## Fe_Ga point defect close to the interface of amorphous Al2O3 on amorphous InGaZnO4, at a depth of 0.4 Å in amorphous InGaZnO4 from interface 2, 5-fold coordinated by O
DFT-HSE06 results
remark: one site in one model; this method missed its lab check
isotropic Fe-57 hyperfine coupling of the atom with the most spin (charge state -1): -18.6 MHz